Calculated properties

Q: What does r²SCAN ΔSCF on r²SCAN+rVV10 geometries give for a surface Ni atom (bonded to 6 Al and 4 Ni, and to C of the adsorbate; level with the adsorbate-free surface's top heavy atom) beside reacted Mo(CO)6 (split into C5MoO5 (on Al and Ni) and CO (on Ni)) on clean (110)-oriented NiAl surface (areal coverage of 1.08 per square nanometer) (remark: its lab check passed, but had no case like this; other products may be lower)?
A: The BE(Ni 2p3/2) relative to the Fermi edge with single-line experimental calibration is 853.76 eV, the XPS chemical shift of Ni 2p3/2 from the substrate component is 0.88 eV, the Ni 2p3/2 CLS in the initial-state approximation, relative to the substrate peak is 0.95 eV and the final-state (screening) contribution to the Ni 2p3/2 binding energy shift from the substrate line is -0.07 eV.

Q: What does r²SCAN ΔSCF on r²SCAN+rVV10 geometries give for a surface Ni atom (bonded to 4 Si, and to 2 C of the adsorbate; 0.2 Å above the adsorbate-free surface's top heavy atom) beside intact adsorbed benzene on clean NiSi(010) surface (indexed in Pnma with b as the shortest axis) (areal coverage of 0.89 per square nanometer) (remark: its lab check passed, but had no case like this; the thin slab distorts; the surface is metastable, as it has a lower form; its calibration, in a metal, may not carry over)?
A: The BE(Ni 2p3/2) relative to the Fermi edge with single-line experimental calibration is 853.17 eV.